When interstitial N next to interstitial O in 4H-SiC (P63mc) (4H polytype, charge 0, spin 1/2, about Cs symmetry, nucleus: C with 4 Si at 1.84 to 1.93 Å, 3.14 Å from the atom with the most spin, mean of 2 alike) is calculated with PBEsol on HSE06 geometries (remark: this charge is never the stable one), the ¹³C isotropic hyperfine parameter a_iso is 29.3 MHz, the dipolar ¹³C hyperfine coupling constant T (A∥ = a_iso + 2T) is 4.67 MHz and the local spin population from Voronoi analysis is 0.046 electrons.
We ran PBEsol on HSE06 geometries on the Hᵢ–Cᵢ pair in C (carbon) (Fd-3m) (charge 0, spin 1/2, about Cs symmetry, nucleus: C with 4 C at 1.41 to 1.58 Å, 1.41 Å from the atom with the most spin) and found that its ¹³C isotropic hyperfine parameter a_iso is -18.7 MHz, its dipolar ¹³C hyperfine coupling constant T (A∥ = a_iso + 2T) is -1.59 MHz and its local spin population from Voronoi analysis is 0.007 electrons.